Simulation summary

- Ni3Si (space group Pm-3m), S trapped at a vacancy of Si, S next to 12 Ni: RPBE on rescaled r²SCAN geometries (remark: not checked against measurements; the small cell strains the interstitial, raising its energy) ZPE-uncorrected E_bind(S_i–vacancy) with attraction taken as positive 4.63 eV, S–vacancy binding energy (relative to interstitial S, positive for attraction, with r2SCAN ZPE correction) 4.68 eV